Simulation summary

Compound, Space group, System, Functional, Remark, Result
Zn2Sn2SbAs3, C2, electrons, r2SCAN with spin–orbit coupling, "The undoped crystal's own electrons and holes change the coefficient by 10 μV/K or more up to 10¹⁸ per cm³ at 600 K and up to 10¹⁹ at 900 K, and the second set's often at heavier doping and lower temperature too. Those values hang on the gap, and on giving electrons and holes the same relaxation time. r2SCAN usually makes a gap too narrow. HSE06 gives these bands a gap of 0.46 eV", highest power factor normalised by the relaxation time at 300 K 4.1 ×10¹⁰ W/(m K² s); highest power factor normalised by the relaxation time at 600 K 16 ×10¹⁰ W/(m K² s); highest power factor normalised by the relaxation time at 900 K 35 ×10¹⁰ W/(m K² s)
rhombohedral cesium germanium tribromide, R3m, n-type carriers, HSE06 with spin–orbit coupling, -, maximum power factor divided by relaxation time at 300 K with a Seebeck coefficient magnitude of at least 100 μV/K 3.9 ×10¹⁰ W/(m K² s); maximum power factor divided by relaxation time at 600 K with a Seebeck coefficient magnitude of at least 100 μV/K 36 ×10¹⁰ W/(m K² s)
triclinic Li2C6H4O8S2·2H2O, P-1, hole transport, HSE06 with spin–orbit coupling, "The holes are so heavy that they may hop rather than move in bands, which the calculation assumes", highest power factor normalised by the relaxation time at 300 K 5.1 ×10¹⁰ W/(m K² s); highest power factor normalised by the relaxation time at 600 K 4.3 ×10¹⁰ W/(m K² s); highest power factor normalised by the relaxation time at 900 K 3.3 ×10¹⁰ W/(m K² s)
cubic magnesium hexafluorogermanate (MgGeF6), Fm-3m, hole transport, HSE06 with spin–orbit coupling, -, highest power factor normalised by the relaxation time at 300 K 37 ×10¹⁰ W/(m K² s); highest power factor normalised by the relaxation time at 600 K 51 ×10¹⁰ W/(m K² s); highest power factor normalised by the relaxation time at 900 K 54 ×10¹⁰ W/(m K² s)